{"formula": "α-cristobalite SiO₂(101) with a single-silanol density of 4.9 nm⁻²", "case": "band of the O-H stretch of OH bonded to Si (3 modes per cell) at the reacting site before the step O-H* + SiPh(OMe)3 → O-SiPh(OMe)2* + MeOH, cell covering 1.6 square nanometres", "xc": "rev-vdW-DF2", "mean length of the stretching bonds [Å]": 0.976}
{"formula": "Si(111) with 100% of its topmost atoms present as Si–H (one H each)", "case": "band of the symmetric C-H stretch of CH3 bonded to N (3 modes per cell) at the reacting site after the step Si-H* + Hf(NEtMe)4 → Si-Hf(NEtMe)3* + HNEtMe, cell covering 1.2 square nanometres", "xc": "r2SCAN+rVV10", "remark": "the product may have lower forms", "mean length of the stretching bonds [Å]": 1.101, "Cartesian force constant between the bond's two atoms (along the bond) [eV/Å²]": 27.6}